First-principles data

Co2FeAl [Fm-3m]; DFT-PBE; bulk modulus 189 GPa